Computed values

With hybrid DFT (HSE06), we obtain for Ta3Ru3GeSi2 in P-62m a N(E) within ~0.4 eV of EF of 0.385 states/eV per atom. Calculations on a neutral C interstitial in HfZr2Ti3N6 in P2/m (24-atom cell) with N12 yield a N(E) within ~0.4 eV of EF of 0.384 states/eV per atom. With hybrid DFT (HSE06), we obtain for V₆SiC₃ in P2₁/m, no. 11 a N(E) within ~0.4 eV of EF of 0.404 states/eV per atom. Calculations on Ge substituting for Sb (Ge(Sb)) (6-fold site) in CaV₃Sb₄ in Fmmm, no. 69 (1-in-16 replacement) with optPBE-vdW yield a N(E) within ~0.4 eV of EF of 0.752 states/eV per atom. With r2SCAN+rVV10, we obtain for L10 VIr in P4/mmm a N(E) within ~0.4 eV of EF of 1.004 states/eV per atom. Calculations on the neutral O vacancy (V(O)) (next to 2 Fe) in Pb₂FeNbO₆ in Amm2, no. 38 (calculated in a cell of 30 atoms) with DFT (r2SCAN) (remark: not the ground state) yield a N(E) within ~0.4 eV of EF of 0.158 states/eV per atom, a spin polarization ratio near the Fermi energy of -81.14 %, a total spin magnetic moment of the cell of 12.99 μ_B and a largest local magnetic moment (spin contribution) of 4.019 μ_B. Calculations on PdNi₇ in Fm-3m, no. 225 with DFT (r2SCAN) yield a N(E) within ~0.4 eV of EF of 1.155 states/eV per atom and a largest local magnetic moment (spin contribution) of 0.801 μ_B. With DFT (r2SCAN), we obtain for Hf substituting for Ta (Hf(Ta)) (site 1 of 2) in ordered TaW₀.₅Mo₀.₅C₂ in P3m1, no. 156 (1-in-8 replacement) a N(E) within ~0.4 eV of EF of 0.476 states/eV per atom. With DFT (r2SCAN), we obtain for the neutral Au vacancy (V(Au)) in Ta₂Ir₂Au in P4/mbm, no. 127 (calculated in a cell of 30 atoms) a N(E) within ~0.4 eV of EF of 0.561 states/eV per atom. With SG4, we obtain for a neutral O vacancy (site 1 of 2) in Ba6NO3F2 in C2/m (36-atom cell) a N(E) within ~0.4 eV of EF of 0.272 states/eV per atom. Calculations on Ta substituting for vanadium (Ta(V)) (site 2 of 4) in Nb₃V₈Al in P3m1, no. 156 (1-in-24 replacement) with r2SCAN+SOC yield a N(E) within ~0.4 eV of EF of 1.073 states/eV per atom. Calculations on Pd2InO4 in C2/c with OFR2 yield a N(E) within ~0.4 eV of EF of 0.346 states/eV per atom. With r2SCAN+rVV10, we obtain for PtNi₂Te₃Se₂S in P1, no. 1 a N(E) within ~0.4 eV of EF of 0.428 states/eV per atom and a ΔE_mix vs. R3 PtNi₂Te₃Se₃ and R3 PtNi₂Te₃S₃ of 1.267 meV per atom. With DFT (PBEsol), we obtain for Zr4Ti4Cu3Ag in Cm a N(E) within ~0.4 eV of EF of 0.811 states/eV per atom and a ΔE_mix vs. I4mm ZrTiAg and I4mm ZrTiCu of 13.12 meV per atom. Calculations on Fe substituting for vanadium (Fe(V)) (next to 3 Ge and 7 Si) in ordered VMoGe₁.₅Si₂.₅ in Amm2, no. 38 (1-in-6 replacement) with r2SCAN+rVV10 yield a N(E) within ~0.4 eV of EF of 0.312 states/eV per atom. Calculations on Pd substituting for Ir (Pd(Ir)) in YIrSn in Pnma, no. 62 (1-in-8 replacement) with hybrid DFT (HSE06) yield a N(E) within ~0.4 eV of EF of 0.430 states/eV per atom.